With Boltzmann transport at a constant relaxation time (r2SCAN's bands fitted to HSE06's, with spin-orbit coupling), we obtain for Ge2TeSe in No. 160 (temperature: 900, bands: hse06) an intrinsic (undoped) thermoelectric power at 900 K of -39 μV K⁻¹.